Formula	Symmetry	Theory	Result
ordered Rb1.5Na0.5CuCl4	C2/m	r2SCAN+rVV10 shifted to the HSE06 gap	refractive index at long wavelengths 1.70; electronic permittivity 2.88; refractive index at 589 nm 1.84; birefringence at long wavelengths 0.081; birefringence at 589 nm 0.263; onset of direct absorption at 1 per μm 2.34 eV
NpY2O6	P4_2/mnm	r2SCAN shifted to the HSE06 gap	refractive index at long wavelengths 2.03; electronic permittivity 4.13; refractive index at 589 nm 2.08; birefringence at long wavelengths 0.103; birefringence at 589 nm 0.108; Abbe number 27
KAgCdS2	P2/c	r2SCAN+rVV10 shifted to the HSE06 gap	refractive index at long wavelengths 2.20; electronic permittivity 4.85; refractive index at 589 nm 2.31; birefringence at long wavelengths 0.048; birefringence at 589 nm 0.075; Abbe number 14
NpKF5	C2/c	r2SCAN shifted to the HSE06 gap	refractive index at long wavelengths 1.40; electronic permittivity 1.95; refractive index at 589 nm 1.40; birefringence at long wavelengths 0.045; birefringence at 589 nm 0.047; Abbe number 72